Calculated properties

NH$_2$N on Ru(0001) / r2SCAN+rVV10//rev-vdW-DF2 (remark: the same calculation in rev-vdW-DF2 missed its lab check) / ΔE$_{form}$ (ref. NH$_3$(g) and H$_2$(g)) 0.51 eV
MoHOF3 adsorbed on Mo(110) / r2SCAN+rVV10//rev-vdW-DF2 (remark: the same calculation in rev-vdW-DF2 missed its lab check; some starts fell apart, so it may be short-lived) / energy of formation from Mo(s), HF(g), H$_2$O(g) and H$_2$(g) -4.67 eV
N on O's site in amorphous InGaZnO4 of low density (5.53 g/cm³), at an O site originally bonded to Zn at 1.98 Å, In at 2.15 Å, In at 2.40 Å, In at 2.40 Å, Fermi level at the conduction band minimum, against ½N2 and ½O2 / HISS (remark: a learned potential made the glass; not checked against measurements, and a related check on crystals missed; a single hole may be bound too weakly; one site in one model) / formation energy at charge 0 4.71 eV
SiF$_3$ on Rh(111) / rev-vdW-DF2 (remark: this method missed its lab check) / reaction energy to form it from the gases HF, SiH$_4$ and H$_2$ -4.96 eV
MoHCp adsorbed on Si-terminated hexagonal MoSi2(10-11) / r2SCAN+rVV10//rev-vdW-DF2 (remark: the same calculation in rev-vdW-DF2 missed its lab check) / formation energy relative to Mo(s), CH$_4$(g) and H$_2$(g) 4.28 eV